formula, space group, case, theory, remark, "binding energy of interstitial I to the vacancy (positive if they attract, without zero-point energy) [eV]", "binding energy of interstitial I to the vacancy (positive if they attract, with zero-point energy from r2SCAN) [eV]"
tetragonal IrO2, "P42/mnm, no. 136", "V_O–I complex, I next to 4 Ir and 6 O", r2SCAN+rVV10 on rescaled r2SCAN geometries, "not checked against measurements; the small cell strains the interstitial, raising its energy", 4.74, 4.73
cubic W, "Pm-3n, no. 223", "I–vacancy complex, the lowest of the inequivalent W sites, I next to 14 W", r2SCAN+rVV10 on rescaled r2SCAN geometries, "not checked against measurements; the small cell strains the interstitial, raising its energy", 10.96, 10.98
cubic Mo, "Im-3m, no. 229", "I–vacancy complex, I next to 14 Mo", r2SCAN+rVV10 on rescaled r2SCAN geometries, "not checked against measurements; the small cell strains the interstitial, raising its energy", 10.84, 10.86